Simulation summary

ScSbS3 (R3m, no. 160) | optB86b-vdW | calculated energy gap: 1.22 eV